First-principles data

| Compound | Space group | Theory | Cell volume per atom [Å³ per atom] |
|---|---|---|---|
| BaAuIn2Ge | #107 | HSE | 26 |